Calculated properties

According to SevenNet-0 (machine-learned potential), tetragonal Ba₂ZrPbO₆ (P4/mmm, No. 123) has a lowest optical phonon at the zone centre (negative if imaginary) of -72.35 cm⁻¹.
At the PET-MAD-S 1.6 (machine-learned potential) level, zinc-blende SiGe (F-43m) (-0.75% biaxial strain in the (001) plane) shows a lowest optical phonon at the zone centre (negative if imaginary) of 415.4 cm⁻¹.
At the MACE-MPA-0 (machine-learned potential) level, trigonal CaZn₃O₄ (P3m1, No. 156) shows a lowest optical phonon at the zone centre (negative if imaginary) of 50.33 cm⁻¹.
According to PBE+D3(BJ), wurtzite BN (+1% uniaxial deformation along [0001]) has a lowest optical phonon at the zone centre (negative if imaginary) of 471.9 cm⁻¹ and a mean electronic relative permittivity of 4.624. When unstrained BN (cubic) is measured, the electronic permittivity is 4.5 (polycrystal, 298 K, hot-pressed compact of crystallites, infrared reflectivity oscillator analysis).
According to GGA-PBEsol, orthorhombic MgCdHg₃Se₅ (Imm2, No. 44) has a lowest optical phonon at the zone centre (negative if imaginary) of 20.63 cm⁻¹.
According to GGA-PBEsol, cubic antiperovskite Li₃OCl (+0.75% equibiaxial strain in (111)) has a lowest optical phonon at the zone centre (negative if imaginary) of 143.1 cm⁻¹ and a mean electronic relative permittivity of 3.233.
According to r²SCAN+rVV10, rhombohedral MoSTe (R3m, No. 160) (+2.4% equibiaxial strain in (0001)) has a lowest optical phonon at the zone centre (negative if imaginary) of 163.2 cm⁻¹.
At the LDA level, tetragonal Cd₂STe (P-4m2, No. 115) shows a lowest optical phonon at the zone centre (negative if imaginary) of 35.58 cm⁻¹.
At the PBE+D3(BJ) level, WMoS4 (P-6m2) (at 2 GPa) shows a lowest optical phonon at the zone centre (negative if imaginary) of 39.38 cm⁻¹, a mean electronic relative permittivity of 12.69 and a long-wavelength refractive index (mean over directions) of 3.562.
According to Stillinger-Weber (force field), trigonal Zn₄SSeTe₂ (P3m1, No. 156) has a lowest optical phonon at the zone centre (negative if imaginary) of 27.26 cm⁻¹.
According to PBE+D3(BJ), NaCl-type SnSb (+1.6% equibiaxial strain in (001)) has a lowest optical phonon at the zone centre (negative if imaginary) of 54.28 cm⁻¹.
According to GGA-PBE, cubic MoNiSi (F-43m, No. 216) (lattice parameters set to TaNiSi values) has a lowest optical phonon at the zone centre (negative if imaginary) of 218.4 cm⁻¹.
According to GGA-PBE, tetragonal AlZrCN (P4/mmm, No. 123) has a lowest optical phonon at the zone centre (negative if imaginary) of 24.18 cm⁻¹.
According to GFN1-xTB (tight binding), orthorhombic GeSi₇ (Amm2, No. 38) (at p = 1.5 GPa) has a lowest optical phonon at the zone centre (negative if imaginary) of 74.28 cm⁻¹.
According to PET-OMat-S (machine-learned potential), monoclinic Pt₄GeSi₃ (Pm, No. 6) has a lowest optical phonon at the zone centre (negative if imaginary) of -30.88 cm⁻¹.
According to PET-MAD-S 1.6 (machine-learned potential), tetragonal NaCuS (P4/nmm, No. 129) (under biaxial strain of +3% in the (001) plane, other dimensions fixed) has a lowest optical phonon at the zone centre (negative if imaginary) of 73.99 cm⁻¹.